{"compound": "Y,Nb co-doped antipolar orthorhombic Pbca HfO2 with 6.25% Y and 6.25% Nb on the cation sites", "system": "in-plane lattice fixed to the polar phase's (001) plane at -2% biaxial strain, most stable orientation of this phase, one Hf28Y2Nb2O64 special quasirandom structure", "method": "r²SCAN+rVV10", "remark": "not checked against measurements", "shortest edge length of the pseudo-cubic unit cell [Å]": 4.930, "middle pseudocubic lattice parameter [Å]": 5.135, "longest edge of the pseudocubic cell [Å]": 5.231}
{"compound": "antipolar orthorhombic Pbca Hf0.5Zr0.5O2 with a lutetium cation fraction of 6.25% and a compensating oxygen-vacancy concentration of 1.56% of O sites", "system": "in-plane lattice fixed to the polar phase's (111) plane at +2% biaxial strain, most stable orientation of this phase, one Hf15Zr15Lu2O63 special quasirandom structure", "method": "r2SCAN meta-GGA", "remark": "not checked against measurements", "shortest edge length of the pseudo-cubic unit cell [Å]": 5.087, "middle pseudocubic lattice parameter [Å]": 5.145, "longest edge of the pseudocubic cell [Å]": 5.295}
{"compound": "tetragonal (P42/nmc) Hf0.5Zr0.5O2 with N on 3.12% of the anion sites and F on 3.12% of the anion sites", "system": "stress-free, one quasi-random Hf16Zr16O60N2F2 cell", "method": "r²SCAN+rVV10", "remark": "not checked against measurements; the tetragonal cell is distorted, and is tetragonal only on average", "shortest edge length of the pseudo-cubic unit cell [Å]": 5.079, "middle pseudocubic lattice parameter [Å]": 5.091, "longest edge of the pseudocubic cell [Å]": 5.204}
{"compound": "(Al, Mo) co-doped monoclinic HfO2 (P21/c) with 6.25% Al and 3.12% Mo on the cation sites", "system": "fully relaxed, single Hf29Al2MoO64 SQS", "method": "r2SCAN meta-GGA", "remark": "not checked against measurements", "shortest edge length of the pseudo-cubic unit cell [Å]": 5.091, "middle pseudocubic lattice parameter [Å]": 5.128, "longest edge of the pseudocubic cell [Å]": 5.311}